Simulation summary

compound; space group; system; method; remark; result
CuAu-ordered GaAlAs2; -; tantalum in an interstitial position, an ordered alloy, in the growth that favours it most, with chemical potentials relative to the elements of -0.51 eV for Ta; r2SCAN with HSE06 band edges; "a lower state may be missing; not checked against measurements"; "formation energy (charge +2, Fermi level at VBM) 2.44 eV; formation energy (charge +1, Fermi level at VBM) 3.29 eV; formation energy (charge 0, Fermi level at VBM) 4.56 eV; formation energy (charge -1, Fermi level at VBM) 6.37 eV; E_form (E_F at midgap) 4.21 eV"
ferroelectric LiTaO3; -; oxygen-site phosphorus, in the growth that favours it most, with chemical potentials relative to the elements of -0.2 eV for P and -3.63 eV for O; r2SCAN with HSE06 band edges; not checked against measurements; "formation energy (charge -1, Fermi level at VBM) 8.19 eV; E_form (E_F at midgap) -0.16 eV"
Si2ON2; Cmc21; interstitial Cr, in the growth that favours it most, with chemical potentials relative to the elements of 0 eV for Cr; r2SCAN with HSE06 band edges; "a lower state may be missing; not checked against measurements"; "formation energy (charge +1, Fermi level at VBM) -0.68 eV; formation energy (charge 0, Fermi level at VBM) 4.67 eV; formation energy (charge -1, Fermi level at VBM) 9.58 eV; formation energy (charge -2, Fermi level at VBM) 15.34 eV; E_form (E_F at midgap) 2.63 eV"
monoclinic ZrO2; P21/c; Ir on Zr's site, in the growth that favours it most, with chemical potentials relative to the elements of -0.66 eV for Ir and -9.04 eV for Zr; r2SCAN with HSE06 band edges; not checked against measurements; "formation energy (charge -3, Fermi level at VBM) 12.74 eV; E_form (E_F at midgap) 1.87 eV"
3C-SiC; F-43m, no. 216; carbon-site platinum, in the growth that favours it most, with chemical potentials relative to the elements of -0.93 eV for Pt and -0.14 eV for C; r2SCAN with HSE06 band edges; "not converged with the cell's size; not checked against measurements"; "formation energy (charge +2, Fermi level at VBM) 1.43 eV; formation energy (charge +1, Fermi level at VBM) 3.33 eV; formation energy (charge 0, Fermi level at VBM) 5.46 eV; E_form (E_F at midgap) 3.66 eV"
InAl7N8; Cm, no. 8; aluminum-site tungsten, an ordered alloy, on the 4b site with 4 N neighbours at a mean 1.90 Å, with chemical potentials relative to the elements of -1.09 eV for W and -3.06 eV for Al; r2SCAN with HSE06 band edges; "the defect may not keep this charge in a larger cell; not checked against measurements"; formation energy (charge -2, Fermi level at VBM) 13.44 eV
α-Al2O3; -; aluminum-site cerium, with chemical potentials relative to the elements of 0 eV for Ce and 0 eV for Al; r2SCAN with HSE06 band edges; not checked against measurements; "formation energy (charge +1, Fermi level at VBM) -1.08 eV; formation energy (charge 0, Fermi level at VBM) 3.15 eV; formation energy (charge -1, Fermi level at VBM) 11.62 eV; E_form (E_F at midgap) 2.97 eV"
C; Fd-3m; interstitial Pt, in the growth that favours it most, with chemical potentials relative to the elements of 0 eV for Pt; r2SCAN with HSE06 band edges; "a lower state may be missing; an unsure finite-size correction; not converged with the cell's size; not checked against measurements"; "formation energy (charge +3, Fermi level at VBM) 21.20 eV; formation energy (charge +2, Fermi level at VBM) 20.53 eV"
bromellite (BeO); -; silicon in an interstitial position, in the growth that favours it most, with chemical potentials relative to the elements of 0 eV for Si; r2SCAN with HSE06 band edges; "a lower state may be missing; not converged with the cell's size; an unsure finite-size correction; not checked against measurements"; "formation energy (charge -3, Fermi level at VBM) 34.79 eV; formation energy (charge -4, Fermi level at VBM) 42.24 eV"
trigonal Te; P3121, no. 152; sodium in an interstitial position, in the growth that favours it most, with chemical potentials relative to the elements of -1.86 eV for Na; r2SCAN+rVV10 with HSE06 band edges + a hydrogenic model with r2SCAN's band mass; "an unsure finite-size correction; a lower state may be missing; not checked against measurements"; formation energy (charge 0, Fermi level at VBM) 1.44 eV
rutile SnO2; -; oxygen-site nitrogen, in the growth that favours it most, with chemical potentials relative to the elements of -1.03 eV for N and -2.81 eV for O; r2SCAN with HSE06 band edges; not checked against measurements; "formation energy (charge 0, Fermi level at VBM) 2.82 eV; formation energy (charge -1, Fermi level at VBM) 5.41 eV; E_form (E_F at midgap) 2.82 eV"
B-Nb2O5; -; niobium-site calcium, in the growth that favours it most, with chemical potentials relative to the elements of -6.8 eV for Ca and -7.36 eV for Nb; r2SCAN with HSE06 band edges; not checked against measurements; "formation energy (charge -1, Fermi level at VBM) 7.30 eV; formation energy (charge -3, Fermi level at VBM) 9.88 eV; E_form (E_F at midgap) 3.78 eV"
diamond-cubic Ge; Fd-3m; Ni on Ge's site, in the growth that favours it most, with chemical potentials relative to the elements of -0.52 eV for Ni and 0 eV for Ge; r2SCAN with HSE06 band edges; "an unsure finite-size correction; the defect may not keep this charge in a larger cell; not checked against measurements"; "formation energy (charge -3, Fermi level at VBM) 3.94 eV; formation energy (charge -4, Fermi level at VBM) 5.15 eV"
beta-Si3N4; -; silicon-site rhodium, in the growth that favours it most, with chemical potentials relative to the elements of -0.36 eV for Rh and -1.6 eV for Si; r2SCAN with HSE06 band edges; "an unsure finite-size correction; not checked against measurements"; "formation energy (charge -3, Fermi level at VBM) 17.04 eV; formation energy (charge -4, Fermi level at VBM) 21.68 eV; formation energy (charge -5, Fermi level at VBM) 27.20 eV"
B-Ta2O5; -; oxygen-site chlorine, on the 4e site with 2 Ta neighbours at a mean 1.91 Å, in the growth that favours it most, with chemical potentials relative to the elements of -2.05 eV for Cl and -4.21 eV for O; r2SCAN with HSE06 band edges + a polaron self-interaction correction; "not converged with the cell's size; not checked against measurements"; formation energy (charge 0, Fermi level at VBM) 1.78 eV
HfO2; Pca21; Nb on Hf's site, with the pure elements as reservoirs; HSE06; "an unsure finite-size correction; a hybrid suits this metal reservoir poorly; not checked against measurements"; formation energy (charge -5, Fermi level at VBM) 30.11 eV